DFT results

Q: What does PBEsol give for Ru2CuAl (space group No. 119)?
A: The bulk modulus is 229 GPa.

Experimentally, CdTiO3 (phase not stated) has a bulk modulus of 214 GPa.
Q: What does PET-OMAD-S (machine-learned potential) give for ilmenite CdTiO3?
A: The bulk modulus is 163 GPa.